According to r2SCAN molecular dynamics, the recoil ejection of Cl from the surface of dimerized Si(100) (2×1) carrying 2.5 Cl atoms/nm² on former OH sites of an adlayer of one OH and one H per dimer, with all OH lined up on one side of the row (outward normal impulse on the chlorine atom, bound to 1 surface silicon atom and recessed 0.16 Å from the highest atom, 1.18 nm² simulation cell at 0 K) (remark: this method missed its lab check on differences between elements' cohesive energies) has an energy threshold for recoil-induced ejection (E_thr) of 4.96 eV and a ratio of threshold recoil energy to frozen-atom removal energy of 1.21.